Calculated properties

Q: What does optPBE-vdW give for cubic PdSe2?
A: The bulk modulus is 81 GPa.

Task: estimate the SOGGA result for ZrAg2Ga (Fm-3m).
Answer: bulk modulus 130 GPa